Computed values

formula, system, functional, remark, "Ec (intrinsic, max. path slope, forward) [MV/cm]", "theoretical intrinsic coercivity from the steepest slope of the polarization-reversal path, backward [MV/cm]"
wurtzite-structure AlN containing 25 at.% magnesium and 12.5 at.% vanadium relative to total cations, "fully relaxed, one Al₃₀Mg₁₂V₆N₄₈ SQS, uniform switching through the layered hexagonal (P6_3/mmc) structure", r²SCAN, the same calculation in r2SCAN+rVV10 missed its lab check; real films switch at far lower fields, 16.7, 16.3
polar Pca2₁ phase of Hf₀.₅Zr₀.₅O₂ with 12.5 cat.% Ce, "(001) film, -2% biaxial strain, Hf₁₄Zr₁₄Ce₄O₆₄ SQS cell, homogeneous polarization switching with polar and spacer layers interchanged", LDA, the same calculation in r2SCAN+rVV10 missed its lab check; real films switch at far lower fields, 8.4, 6.5
"polar orthorhombic (Pca21) ZrO2 with Mg on 3.12% of the cation sites, compensating vacancies on 1.56% of the O sites and uncompensated vacancies on 3.12% of the O sites", "stress-free, one quasi-random Zr31MgO61 cell, uniform polarization reversal with oxygen crossing the cation planes, through Pbcm", PBEsol, the same calculation in r2SCAN+rVV10 missed its lab check; real films switch at far lower fields, 12.9, 12.5
wurtzite AlN with In on 8.33% of the cation sites and La on 8.33% of the cation sites, "stress-free, one quasi-random Al40In4La4N48 cell, uniform polarization reversal through the layered hexagonal structure", PBEsol, the same calculation in r2SCAN+rVV10 missed its lab check; real films switch at far lower fields, 29.9, 29.2
"Sc- and V-codoped o-HfO₂ (Pca2₁), Sc at 9.38% and V at 9.38% of the cation sublattice", "no applied stress, one quasirandom Hf₂₆Sc₃V₃O₆₄ supercell, single-domain homogeneous reversal by way of the T phase (P4_2/nmc)", PBEsol, the same calculation in r2SCAN+rVV10 missed its lab check; the tetragonal structure is distorted; real films switch at far lower fields, 35.5, 30.1
"ZrO₂:Ga (Pca2₁, 6.25% cation-site substitution, 1.56% of O sites vacant for charge balance)", "(111) film, 0% biaxial strain, Zr₃₀Ga₂O₆₃ SQS cell, homogeneous polarization switching with polar and spacer layers interchanged", LDA, the same calculation in r2SCAN+rVV10 missed its lab check; real films switch at far lower fields, 7.7, 4.7
polar o-ZrO₂ co-doped with cation-site Gd (12.5%) and anion-site F (6.25%), "zero stress, one Zr₂₈Gd₄O₆₀F₄ SQS supercell, coherent switching, oxygen moving across the cation planes, Pbcm pathway", LDA, the same calculation in r2SCAN+rVV10 missed its lab check; real films switch at far lower fields, 15.3, 15.0
polar orthorhombic (Pca21) Hf0.5Zr0.5O2 with La on 6.25% of the cation sites and Cl on 3.12% of the anion sites, "stress-free, one quasi-random Hf15Zr15La2O62Cl2 cell, uniform polarization reversal with oxygen crossing the cation planes, through Pbcm", r2SCAN+rVV10, this method missed its lab check; real films switch at far lower fields, 13.3, 12.1
"Pca2₁ Hf₀.₅Zr₀.₅O₂:C (3.12% anion-site substitution, 3.12% of O sites vacant for charge compensation)", "unstressed, a single quasi-random Hf₁₆Zr₁₆C₂O₆₀ supercell, uniform P reversal in which polar and spacer layers trade places", PBEsol, the same calculation in r2SCAN+rVV10 missed its lab check; real films switch at far lower fields, 8.5, 3.7
"HfO₂:Gd (Pca2₁, 12.5% cation-site substitution, 3.12% of O sites vacant for charge balance)", "(001) thin film, in-plane biaxial strain -2%, one Hf₂₈Gd₄O₆₂ quasirandom supercell, homogeneous ferroelectric switching with the path passing through the tetragonal polymorph", PBEsol, the same calculation in r2SCAN+rVV10 missed its lab check; real films switch at far lower fields, 8.3, 2.9
"wz-Zn₀.₆₇Mg₀.₃₃O with Zr and compensating vacancies on 4.17% and 4.17% of the cation lattice sites, respectively", "fully relaxed, one Zn₂₈Mg₁₆Zr₂O₄₈ SQS, uniform switching through the layered hexagonal (P6_3/mmc) structure", r2SCAN+rVV10, this method missed its lab check; real films switch at far lower fields, 4.7, 5.6
polar orthorhombic (Pca21) Hf0.5Zr0.5O2 with Be on 3.12% of the cation sites and compensating vacancies on 1.56% of the O sites, "(001) film at -2% biaxial strain, one quasi-random Zr16Hf15BeO63 cell, uniform polarization reversal with the polar and spacer layers swapping roles", r²SCAN, the same calculation in r2SCAN+rVV10 missed its lab check; real films switch at far lower fields, 11.6, 11.2
"HfO₂:La (Pca2₁, 6.25% cation-site substitution, 1.56% of O sites vacant for charge balance)", "(111) film, +1% biaxial strain, Hf₃₀La₂O₆₃ SQS cell, homogeneous polarization switching via Pbcm with O crossing the cation planes", r²SCAN, the same calculation in r2SCAN+rVV10 missed its lab check; real films switch at far lower fields, 19.2, 18.2
polar orthorhombic (Pca21) ZrO2 with Sc on 12.5% of the cation sites and compensating vacancies on 3.12% of the O sites, "(111) film at 0% biaxial strain, one quasi-random Zr28Sc4O62 cell, uniform polarization reversal with oxygen crossing the cation planes, through Pbcm", r²SCAN, the same calculation in r2SCAN+rVV10 missed its lab check; the polar phase is strongly distorted; real films switch at far lower fields, 19.0, 17.5
"Ba- and W-codoped o-Hf₀.₅Zr₀.₅O₂ (Pca2₁), Ba at 6.25% and W at 6.25% of the cation sublattice", "zero stress, one Hf₁₄Zr₁₄Ba₂W₂O₆₄ SQS supercell, coherent switching, oxygen moving across the cation planes, Pbcm pathway", r²SCAN, the same calculation in r2SCAN+rVV10 missed its lab check; real films switch at far lower fields, 16.2, 12.2
polar Pca2₁ phase of HfO₂ with 6.25 cat.% Ti, "(001) film, 0% biaxial strain, Hf₃₀Ti₂O₆₄ SQS cell, homogeneous polarization switching via Pbcm with O crossing the cation planes", PBEsol, the same calculation in r2SCAN+rVV10 missed its lab check; real films switch at far lower fields, 17.4, 17.4
"Ca- and Mo-codoped o-ZrO₂ (Pca2₁), Ca at 6.25% and Mo at 6.25% of the cation sublattice", "zero stress, one Zr₂₈Ca₂Mo₂O₆₄ SQS supercell, coherent switching, oxygen moving across the cation planes, Pbcm pathway", r²SCAN, the same calculation in r2SCAN+rVV10 missed its lab check; real films switch at far lower fields, 14.4, 13.6
wurtzite-structure ZnO containing 4.17 at.% sodium and 4.17 at.% gallium relative to total cations, "fully relaxed, one Zn₄₄Na₂Ga₂O₄₈ SQS, uniform switching through the layered hexagonal (P6_3/mmc) structure", PBEsol, the same calculation in r2SCAN+rVV10 missed its lab check; real films switch at far lower fields, 18.7, 18.1
"o-HfO₂ (Pca2₁, polar) with 3.12% of O sites vacant and uncompensated", "(111) film strained 0% biaxially, Hf₃₂O₆₂ model cell, polarization reversed uniformly by way of the tetragonal structure", LDA, the same calculation in r2SCAN+rVV10 missed its lab check; real films switch at far lower fields, 19.4, 19.4
wurtzite-structure AlN containing 16.7 at.% calcium and 16.7 at.% hafnium relative to total cations, "ε = +3% (biaxial), (0001) film, Al₃₂Ca₈Hf₈N₄₈ SQS supercell, collective wurtzite-to-wurtzite inversion via the layered-hexagonal geometry", LDA, the same calculation in r2SCAN+rVV10 missed its lab check; real films switch at far lower fields, 13.5, 13.4
wurtzite AlN with Mg on 16.7% of the cation sites and Zr on 16.7% of the cation sites, "(0001) film at -2% biaxial strain, one quasi-random Al32Mg8Zr8N48 cell, uniform polarization reversal through the layered hexagonal structure", r2SCAN+rVV10, this method missed its lab check; real films switch at far lower fields, 32.7, 32.1
polar orthorhombic (Pca21) HfO2 with Ca on 6.25% of the cation sites and compensating vacancies on 3.12% of the O sites, "(111) film at -2% biaxial strain, one quasi-random Hf30Ca2O62 cell, uniform polarization reversal through the tetragonal structure", r2SCAN+rVV10, this method missed its lab check; the tetragonal structure is distorted; real films switch at far lower fields, 10.7, 13.4
polar orthorhombic (Pca21) Hf0.5Zr0.5O2 with Se on 6.25% of the anion sites, "stress-free, one quasi-random Hf16Zr16O60Se4 cell, uniform polarization reversal with oxygen crossing the cation planes, through Pbcm", r²SCAN, the same calculation in r2SCAN+rVV10 missed its lab check; real films switch at far lower fields, 8.4, 6.9
"Y- and W-codoped o-ZrO₂ (Pca2₁), Y at 12.5% and W at 6.25% of the cation sublattice", "unstressed, a single quasi-random Zr₂₆Y₄W₂O₆₄ supercell, uniform P reversal in which polar and spacer layers trade places", LDA, the same calculation in r2SCAN+rVV10 missed its lab check; real films switch at far lower fields, 9.2, 9.6